At the r²SCAN level, Re1 Si3 U2 (space group #194) shows an electrons per atom (filled shells, U 6d) of 2.9, a band centre from the Fermi level (filled shells, U 6d) of -3.61 eV, an electrons per atom (filled shells, U 5f) of 3.1, a band centre from the Fermi level (filled shells, U 5f) of -0.89 eV, an electrons per atom (filled shells, Re 5d) of 6.1 and a band centre from the Fermi level (filled shells, Re 5d) of -2.69 eV.
According to r²SCAN, Fe2 Ge2 Sm1 (space group #139) has an electrons per atom (filled shells, Ge 4p) of 3.2 and a band centre from the Fermi level (filled shells, Ge 4p) of -3.22 eV.
At the r2SCAN+rVV10 level, N2 Sb3 Sr9 (space group #164) shows an electrons per atom (filled shells, Sb 5s) of 1.8, a band centre from the Fermi level (filled shells, Sb 5s) of -9.89 eV, an electrons per atom (filled shells, Sb 5p) of 4.9, a band centre from the Fermi level (filled shells, Sb 5p) of -3.10 eV, an electrons per atom (filled shells, N 2p) of 4.9 and a band centre from the Fermi level (filled shells, N 2p) of -2.98 eV.
According to r²SCAN, Cs4 F8 K3 Na1 (space group #166) has an electrons per atom (filled shells, Cs 5p) of 5.9, a band centre from the valence band top (filled shells, Cs 5p) of -5.40 eV, an electrons per atom (filled shells, K 3p) of 6.0, a band centre from the valence band top (filled shells, K 3p) of -9.89 eV, an electrons per atom (filled shells, F 2p) of 5.8 and a band centre from the valence band top (filled shells, F 2p) of -0.42 eV.
At the r²SCAN level, LiCaInN2 (space group P21/c) shows an electrons per atom (filled shells, In 5s) of 0.8, a band centre from the valence band top (filled shells, In 5s) of -5.96 eV, an electrons per atom (filled shells, In 5p) of 1.2, a band centre from the valence band top (filled shells, In 5p) of -3.07 eV, an electrons per atom (filled shells, N 2p) of 4.5 and a band centre from the valence band top (filled shells, N 2p) of -1.68 eV.
At the r2SCAN+rVV10 level, Bi1 Pd1 Sb1 (space group #11) shows an electrons per atom (filled shells, Pd 4d) of 9.3, a band centre from the Fermi level (filled shells, Pd 4d) of -3.70 eV, an electrons per atom (filled shells, Bi 6s) of 1.9, a band centre from the Fermi level (filled shells, Bi 6s) of -10.99 eV, an electrons per atom (filled shells, Bi 6p) of 3.1 and a band centre from the Fermi level (filled shells, Bi 6p) of -3.05 eV.
At the r²SCAN level, B3 Fe10 Ga1 (space group #225) shows an electrons per atom (filled shells, Fe 3d) of 6.7, a band centre from the Fermi level (filled shells, Fe 3d) of -2.82 eV, an electrons per atom (filled shells, Ga 4s) of 1.3, a band centre from the Fermi level (filled shells, Ga 4s) of -7.48 eV, an electrons per atom (filled shells, Ga 4p) of 2.7 and a band centre from the Fermi level (filled shells, Ga 4p) of -3.82 eV.
According to r2SCAN+U+rVV10, C14H28CoNa2O20 (space group #2) has an electrons per atom (filled shells, Co 3d) of 7.2, a band centre from the valence band top (filled shells, Co 3d) of -2.06 eV, an electrons per atom (filled shells, H 1s) of 0.4, a band centre from the valence band top (filled shells, H 1s) of -7.03 eV, an electrons per atom (filled shells, C 2p) of 2.5 and a band centre from the valence band top (filled shells, C 2p) of -5.17 eV.
At the r²SCAN level, Ag6 Mg1 Zn6 (space group #71) shows an electrons per atom (filled shells, Ag 4d) of 9.9, a band centre from the Fermi level (filled shells, Ag 4d) of -5.15 eV, an electrons per atom (filled shells, Zn 3d) of 10 and a band centre from the Fermi level (filled shells, Zn 3d) of -7.79 eV.
According to r²SCAN, Ca8PdAu2 (space group C2/m) has an electrons per atom (filled shells, Pd 4d) of 9.7, a band centre from the Fermi level (filled shells, Pd 4d) of -2.81 eV, an electrons per atom (filled shells, Au 5d) of 9.8 and a band centre from the Fermi level (filled shells, Au 5d) of -4.76 eV.
At the r²SCAN level, Hf2 Rh4 Si4 Zr1 (space group #71) shows an electrons per atom (filled shells, Si 3p) of 2.9 and a band centre from the Fermi level (filled shells, Si 3p) of -3.92 eV.
At the r2SCAN+rVV10 level, La2 Mg1 Te5 Zn1 (space group #36) shows an electrons per atom (filled shells, La 5d) of 1.9, an electrons per atom (filled shells, La 4f) of 0.2, a band centre from the valence band top (filled shells, La 4f) of -1.52 eV, an electrons per atom (filled shells, Zn 3d) of 10, a band centre from the valence band top (filled shells, Zn 3d) of -7.02 eV and an electrons per atom (filled shells, Te 5s) of 1.8.
At the r²SCAN level, Hf1 Pd12 Sn3 (space group #123) shows an electrons per atom (filled shells, Hf 5d) of 2.7, a band centre from the Fermi level (filled shells, Hf 5d) of -3.30 eV, an electrons per atom (filled shells, Pd 4d) of 9.3, a band centre from the Fermi level (filled shells, Pd 4d) of -3.01 eV, an electrons per atom (filled shells, Sn 5s) of 1.4 and a band centre from the Fermi level (filled shells, Sn 5s) of -7.70 eV.
At the r²SCAN level, B1 P2 Ru3 Sc3 (space group #189) shows an electrons per atom (filled shells, P 3p) of 3.8 and a band centre from the Fermi level (filled shells, P 3p) of -4.06 eV.
According to r²SCAN, Ge2 Mn1 Zr2 (space group #127) has an electrons per atom (filled shells, Zr 4d) of 3.2, a band centre from the Fermi level (filled shells, Zr 4d) of -2.18 eV, an electrons per atom (filled shells, Mn 3d) of 5.6, a band centre from the Fermi level (filled shells, Mn 3d) of -2.66 eV, an electrons per atom (filled shells, Ge 4s) of 1.3 and a band centre from the Fermi level (filled shells, Ge 4s) of -9.37 eV.
According to r2SCAN+U, Ba2 O6 Ti1 V1 (space group #139) has an electrons per atom (filled shells, Ba 5p) of 5.9, a band centre from the valence band top (filled shells, Ba 5p) of -10.93 eV, an electrons per atom (filled shells, Ti 3d) of 2.0, a band centre from the valence band top (filled shells, Ti 3d) of -3.85 eV, an electrons per atom (filled shells, V 3d) of 3.0 and a band centre from the valence band top (filled shells, V 3d) of -3.36 eV.
According to r2SCAN+rVV10, Ag2 Cd1 Se4 Si1 (space group #121) has an electrons per atom (filled shells, Ag 4d) of 9.9, a band centre from the valence band top (filled shells, Ag 4d) of -3.35 eV, an electrons per atom (filled shells, Cd 4d) of 10, a band centre from the valence band top (filled shells, Cd 4d) of -8.63 eV, an electrons per atom (filled shells, Si 3p) of 2.2 and an electrons per atom (filled shells, Se 4p) of 4.8.
At the r2SCAN+U level, Co1 F4 Sn1 (space group #2) shows an electrons per atom (filled shells, F 2p) of 5.7 and a band centre from the valence band top (filled shells, F 2p) of -4.37 eV.
At the r2SCAN+rVV10 level, C15H20BrNO3 (space group #4) shows an electrons per atom (filled shells, N 2p) of 3.3, a band centre from the valence band top (filled shells, N 2p) of -5.72 eV, an electrons per atom (filled shells, Br 4p) of 5.0 and a band centre from the valence band top (filled shells, Br 4p) of -2.23 eV.
According to r²SCAN, Ca2LaSbN (space group P4/mmm) has an electrons per atom (filled shells, Sb 5p) of 4.3, a band centre from the Fermi level (filled shells, Sb 5p) of -3.34 eV, an electrons per atom (filled shells, N 2p) of 4.5 and a band centre from the Fermi level (filled shells, N 2p) of -3.49 eV.
At the r²SCAN level, LiRhGeO4 (space group Imma) shows an electrons per atom (filled shells, Rh 4d) of 7.3, a band centre from the valence band top (filled shells, Rh 4d) of -1.99 eV, an electrons per atom (filled shells, Ge 4s) of 0.7, a band centre from the valence band top (filled shells, Ge 4s) of -8.33 eV, an electrons per atom (filled shells, Ge 4p) of 0.9 and a band centre from the valence band top (filled shells, Ge 4p) of -6.01 eV.
At the r²SCAN level, Co1 Fe3 (space group #123) shows an electrons per atom (filled shells, Fe 3d) of 6.8, a band centre from the Fermi level (filled shells, Fe 3d) of -2.54 eV, an electrons per atom (filled shells, Co 3d) of 7.8 and a band centre from the Fermi level (filled shells, Co 3d) of -2.58 eV.
According to r2SCAN+rVV10, Br6 Ce1 Li1 Rb1 (space group #163) has an electrons per atom (filled shells, Rb 4p) of 6.0, a band centre from the valence band top (filled shells, Rb 4p) of -8.72 eV, an electrons per atom (filled shells, Ce 5d) of 2.0, an electrons per atom (filled shells, Ce 4f) of 1.0, a band centre from the valence band top (filled shells, Ce 4f) of -0.50 eV and an electrons per atom (filled shells, Br 4p) of 5.4.
At the r²SCAN level, double perovskite Sr2GdNbO6 shows an electrons per atom (filled shells, Gd 5d) of 1.3, a band centre from the valence band top (filled shells, Gd 5d) of -2.30 eV, an electrons per atom (filled shells, Gd 4f) of 7.1, a band centre from the valence band top (filled shells, Gd 4f) of -1.76 eV, an electrons per atom (filled shells, Nb 4d) of 2.5 and a band centre from the valence band top (filled shells, Nb 4d) of -3.28 eV.
According to r²SCAN, Ca2 N4 Pu1 U1 (space group #10) has an electrons per atom (filled shells, Pu 5f) of 5.1, a band centre from the Fermi level (filled shells, Pu 5f) of -1.21 eV, an electrons per atom (filled shells, N 2p) of 4.1 and a band centre from the Fermi level (filled shells, N 2p) of -3.29 eV.
According to r2SCAN+rVV10, As4 Cl2 O5 (space group #14) has an electrons per atom (filled shells, As 4s) of 1.5, a band centre from the valence band top (filled shells, As 4s) of -7.24 eV, an electrons per atom (filled shells, As 4p) of 1.7, a band centre from the valence band top (filled shells, As 4p) of -3.99 eV, an electrons per atom (filled shells, O 2p) of 4.9 and a band centre from the valence band top (filled shells, O 2p) of -3.48 eV.
At the r2SCAN+U level, Cr2 Fe3 Mn1 O24 P6 (space group #1) shows an electrons per atom (filled shells, P 3p) of 1.0, a band centre from the valence band top (filled shells, P 3p) of -5.98 eV, an electrons per atom (filled shells, O 2p) of 5.1 and a band centre from the valence band top (filled shells, O 2p) of -3.77 eV.
At the r²SCAN level, Ge1 Mn1 Pt1 (space group #62) shows an electrons per atom (filled shells, Mn 3d) of 5.5, a band centre from the Fermi level (filled shells, Mn 3d) of -3.45 eV, an electrons per atom (filled shells, Pt 5d) of 9.0, a band centre from the Fermi level (filled shells, Pt 5d) of -4.29 eV, an electrons per atom (filled shells, Ge 4s) of 1.5 and a band centre from the Fermi level (filled shells, Ge 4s) of -9.40 eV.
At the r²SCAN level, Rh3 Ta1 Zn2 (space group #65) shows an electrons per atom (filled shells, Ta 5d) of 3.8, a band centre from the Fermi level (filled shells, Ta 5d) of -3.93 eV, an electrons per atom (filled shells, Rh 4d) of 8.5, a band centre from the Fermi level (filled shells, Rh 4d) of -3.20 eV, an electrons per atom (filled shells, Zn 3d) of 10 and a band centre from the Fermi level (filled shells, Zn 3d) of -7.49 eV.
At the r2SCAN+U level, Ba1 Co2 O8 V2 (space group #148) shows an electrons per atom (filled shells, O 2p) of 5.0 and a band centre from the valence band top (filled shells, O 2p) of -3.09 eV.
According to r²SCAN, La2 N2 Pd1 (space group #139) has an electrons per atom (filled shells, N 2p) of 3.9 and a band centre from the valence band top (filled shells, N 2p) of -2.10 eV.
According to r²SCAN, Ge2 Mn6 Sc1 Sn4 (space group #38) has an electrons per atom (filled shells, Sn 5p) of 3.1, a band centre from the Fermi level (filled shells, Sn 5p) of -3.32 eV, an electrons per atom (filled shells, Ge 4s) of 1.6, a band centre from the Fermi level (filled shells, Ge 4s) of -8.87 eV, an electrons per atom (filled shells, Ge 4p) of 3.0 and a band centre from the Fermi level (filled shells, Ge 4p) of -3.51 eV.